crystal	symmetry	case	theory	electron effective mass [m0]	measured
BaSrTi2O6	P4/mmm, No. 123	-	GGA-PBE	0.59	-
Li2CdZnF6	R3	-	GGA-PBE	0.54	-
cubic perovskite CaTiO3	-	at p = 1.5 GPa	r2SCAN meta-GGA	0.58	-
zinc-blende GaAs	-	-	GGA-PBEsol	0.02	electron mass = 0.067 m_e (bulk)
Cs2AgSbCl6 double perovskite	-	[110]–[001] shear strain: +5.4%	GGA-PBE	0.36	-
In2GaAl2P5	R3m, No. 160	+0.5% (10-10) biaxial strain	GGA-PBEsol	0.13	-
AlB3N4	R3m	at 1.5 GPa	GFN1-xTB (tight binding)	1.78	-
TiSiO4	I4_1md, No. 109	+1.5% (100) biaxial strain	GGA-PBEsol	1.98	-